Q: What does DFT (PBE) give for Sn7Si5 [P3m1] (at 1 gigapascals)?
A: The density of electronic states g(E) within roughly 0.4 eV on either side of the Fermi level is 0.190 states/eV per atom.

Q: What does AM05 give for BiLa4Sb [Cmcm] (remark: doubtful: it includes the strain energy of another functional's geometry)?
A: The energy per atom referenced to the I4mm atomic arrangement is 2.100 meV atom⁻¹.

Q: What does DFT (PBEsol) give for monoclinic ZrO2 [P21/c] (+1% uniaxial strain along [001])?
A: The largest Zr–ligand distance in the first coordination shell is 2.263 angstrom and the strain averaged over the two transverse directions is -0.218 %.

Q: What does SevenNet-0 (machine-learned potential) give for In4CdAs4S [R3m]?
A: The formation enthalpy is -0.30 eV atom⁻¹.